{"compound": "LaCoO3", "space_group": "R-3c", "method": "PBEsol", "density of electronic states g(E) within roughly 0.4 eV on either side of the Fermi level [states/eV per atom]": 0.672}